DFT results

ordered Sb2S0.5Te2.5, neutral Sb vacancy (site 3 of 4) in a sheet, simulation box of 20 atoms by GGA-PBEsol (remark: doubtful: the moment doesn't fit the electron count, so bands are partly filled on this k-mesh) → net spin magnetic moment per cell 1.204 μB, largest atomic spin magnetic moment 0.229 μB
Na4UO5 (I4/m), neutral O vacancy (5-fold site), simulation box of 40 atoms by DD-r²SCANH → theoretical occupied-unoccupied gap 2.168 eV, net spin magnetic moment per cell 2 μB, largest atomic spin magnetic moment 1.034 μB
Ba3Hf3AsP5 (Cm) by DFT-LDA (remark: doubtful: it includes the strain energy of another functional's geometry) → ΔE_mix vs. R-3m BaHfAs2 and R-3m BaHfP2 1.258 meV/atom
ZrTiSi2 (Pmn21), (100) surface, 3.7 Å film by DFT-LDA → DOS within ~0.2 eV of EF 0.760 states/eV per atom
InAl2As3 (P3m1), neutral As vacancy (site 3 of 6), 36-atom cell by r2SCAN meta-GGA → average outward displacement of the defect's nearest neighbors -0.217 angstrom, maximum atomic displacement in the host lattice 0.453 angstrom
In2MnNiO6 (P21/c), (010) surface, 8.0 Å film by SevenNet-0 (machine-learned potential) → surface formation energy 1.1 J/m²
Ni5Pt4 (I4/mmm) by r2SCAN meta-GGA → DOS within ~0.4 eV of EF 1.103 states/eV per atom, spin polarization ratio near the Fermi energy -61.15 %, largest atomic spin magnetic moment 0.920 μB
ordered Zr0.5Ti0.5Pt5 (C2/m) by EAM (force field) → bulk modulus K 204 GPa
Cu3Sn (P6_3/mmc), Nb at the Sn position, 1-in-6 replacement by PET-OMAD-S (machine-learned potential) → substitutional energy 1.3 eV
CaAlSiH (P3m1), (11-20) slab, 4.1 Å slab by HSE12 → theoretical energy band gap 1.0 eV
BaPdGe2 (R-3m) by r²SCAN+SOC → theoretical energy band gap 0.0 eV
Hf2Ni12P7 (P-6), Zr at the Hf position (18-fold site), 1-in-4 replacement by N12 → DOS within ~0.4 eV of EF 0.470 states/eV per atom
MgHfCuZn (F-43m), (110) slab, 9.0 Å slab by MACE-MPA-0 (machine-learned potential) → surface formation energy 1.2 J/m²
Ga5AlP2Sb4 (P3m1) by HISS → theoretical widest band gap in the vicinity of the Fermi level 0.220 eV, theoretical occupied-unoccupied gap 0.220 eV
ε-Fe3Ge, (10-11) slab, 15.1 Å slab by WC (remark: doubtful: it includes the strain energy of another functional's geometry) → surface formation energy 2.7 J/m²
BaAgCrTe3 (P21/m), (001) surface, 9.5 Å film by vdW-DF2 → theoretical energy band gap 0.0 eV